## Mn2CoGa in F-43m
MS2 results
remark: doubtful: it includes the strain energy of another functional's geometry
formation energy: -0.10 eV per atom

## Al₂CN₂O₂ in P6₃/mmc
HLE16 results
mean electronic relative permittivity: 2.988
long-wavelength refractive index (mean over directions): 1.728
birefringence (extraordinary less ordinary index): 0.176

## Mg₂RuH₆ in Fm3̄m
DFT (PBEsol) results
electron effective mass: 0.71 electron masses

## La₂AlTe in P4/mmm
DFT (r2SCAN) results
resistivity times mean free path, ρλ (in the basal plane): 25.21 10⁻¹⁶ Ω m²
resistivity times mean free path, ρλ (along c): 17.63 10⁻¹⁶ Ω m²

## GaPTe₂Se₂ in P1
r²SCAN+D3(BJ)-ATM results
remark: doubtful
hole mass (harmonic mean over directions): 0.688 m_e

## Ir₃Sn₂Pb in R32
DFT (r2SCAN) results
remark: without LO-TO splitting
highest zone-center phonon: 191 cm⁻¹

## WNb₂VC₄ in Pmm2
DFT (PBEsol) results
elastic Debye temperature: 592.9 K

## FrCsKLaI6 in F-43m
hybrid DFT (HSE06) results
volume: 55.4 Å³ per atom

## Sb₂SiO₅ in Cmc2₁
DFT-LDA results
theoretical smallest direct gap: 2.657 eV

## SrZnSi₂N₄ in I4̄
rMGGAC results
hole mass (harmonic mean over directions): 1.717 m_e

## Ba₄Li₃AgSb₄ in Imm2
r²SCAN+rVV10 results
hole mass (harmonic mean over directions): 0.239 m_e

## CsRbCaBrI3 in Imm2
DFT-LDA results
volume: 42.3 Å³ per atom

## LaCo₂Ga₅ in Immm
SG4 results
density of states within about 0.4 eV of the Fermi level: 0.554 states/eV per atom

## calcium scandium oxide (CaSc₂O₄) in Fd3̄m
DFT (r2SCAN) results
formation energy: -3.68 eV per atom

## Ge₇S₂Se₂Te₃ in C2/m
DFT (r2SCAN) results
formation energy: -0.06 eV per atom

## NbAu₄ in I4/m
DFT (r2SCAN) results
theoretical band gap: 0.00 eV

## ZrPt₄Sn in F4̄3m
MACE-MPA-0 (machine-learned potential) results
formation energy: -0.56 eV per atom

## Sc₃As₂S in P3̄m1, (0001) biaxial strain, ε = +3.6%
DFT (PBEsol) results
lowest optical phonon at the zone centre (negative if imaginary): 115.0 cm⁻¹

## Sc₂SSe₂ in Immm
MACE-MPA-0 (machine-learned potential) results
formation energy: -1.76 eV per atom

## Ti₄WCo₃ in P4/mmm
r²SCAN+rVV10 results
formation energy: -0.20 eV per atom

## Ba₂ZnSi in R3m, cell parameters taken from Ba₂AuSi
hybrid DFT (HSE06) results
theoretical band gap: 0.00 eV

## In₂GaAsSb₂ in Cm
hybrid DFT (HSE06) results
remark: doubtful: it includes the strain energy of another functional's geometry
formation energy: 0.00 eV per atom

## Sc₂CF₂ in P3̄m1
DFT (r2SCAN) results
electron effective mass: 0.65 electron masses

## HfNiTi₂Si₄ in Pm
mBEEF results
formation energy: -0.46 eV per atom

## gallium(III) antimonide (GaSb), (110) biaxial strain, ε = +3%
MGGAC results
theoretical smallest direct gap: 0.925 eV
experiment: unstrained GaSb (cubic, F-43m): band gap 0.7 eV (300 K)

## BaCaCu₂Ga₂ in P3̄m1
DFT (PBEsol) results
resistivity times mean free path, ρλ (along c): 54.17 10⁻¹⁶ Ω m²

## dimagnesium silicate (Mg₂SiO₄) in P3̄m1, (0001) biaxial strain, ε = +1%
DFT (PBEsol) results
lowest optical phonon at the zone centre (negative if imaginary): 149.0 cm⁻¹
mean electronic relative permittivity: 2.890
long-wavelength refractive index (mean over directions): 1.700
birefringence (extraordinary less ordinary index): 0.023
experiment: unstrained Mg2SiO4 (forsterite, Pnma): size of the birefringence 0.035 (at 589 nm, gamma minus alpha); unstrained Mg2SiO4 (olivine): refractive index 1.651 (at 589 nm, mean index)

## Al₃BN₂P₂ in P4̄m2, (001) biaxial strain, ε = +0.8%
optB88-vdW results
theoretical smallest direct gap: 0.709 eV

## ScCa2BiO6 in R3, +3.38% shear strain between [0001] and [11-20]
DFT (r2SCAN) results
energy relative to the unstrained cell: 3.463 meV/atom
shear stress: 2.478 GPa

## BaCdAgGe2 in I-4m2
DFT (r2SCAN) results
resistivity from phonons at 300 K (in the basal plane): 20.91 μΩ cm
resistivity from phonons at 300 K (along c): 20.68 μΩ cm
electron-phonon coupling constant λ: 0.348
electrons' mean free path at 300 K: 11.06 nm

## VCrIr₃Mn₃ in P6̄m2
hybrid DFT (HSE06) results
volume: 12.2 Å³ per atom

## Cu2Co2PtNi in P4/mmm
hybrid DFT (HSE06) results
magnetic moment: 0.94 μB per atom